Formula & Case & Functional & Remark & Result \\
\hline
hydroxylated ($\bar{1}$11) face of monoclinic-phase HfO$_{2}$ bearing 2.3 terminal and 2.3 bridging OH groups per square nanometer & surface Hf atom (bonded to 6 O, and to O of the adsorbate; 1.5 Å below the adsorbate-free surface's top heavy atom; one of 2 alike) beside the adsorbed product of the step O-H* + Hf(OtBu)4 → O-Hf(OtBu)3* + tBuOH, coverage = 0.76/nm2 & HSE06 ΔSCF on r²SCAN+rVV10 geometries & its lab check passed, but had no case like this; the product may have lower forms; less sure for a transition metal in a compound & core-level Hf 4f7/2 binding-energy shift (relative to the substrate's own line) 0.24 eV \\
SiO$_{2}$ (amorphous, 4.1 surface OH per nm²) & Hf atom (in C6H16HfN2; bonded to 2 N, and to 2 O of the surface) of the adsorbed product of the step O-H* + O-Hf(NEtMe)3* → (O)2Hf(NEtMe)2* + HNEtMe (earlier: Hf(NEtMe)4 binds at O-H and loses NEtMe as HNEtMe), coverage = 0.69/nm2 & r²SCAN ΔSCF on r²SCAN+rVV10 geometries & not checked against measurements; one small patch, and a learned potential made the glass; the surface is metastable, as it has a lower form; the product may have lower forms; less sure for a transition metal in a compound & core-level Hf 4f7/2 binding-energy shift (relative to Hf bonded to 4 N in gaseous Hf(NEtMe)4) 1.39 eV; initial-state part of the Hf 4f7/2 shift (relative to Hf bonded to 4 N in gaseous Hf(NEtMe)4) 1.67 eV; final-state (screening) part of the Hf 4f7/2 shift (relative to Hf bonded to 4 N in gaseous Hf(NEtMe)4) -0.28 eV \\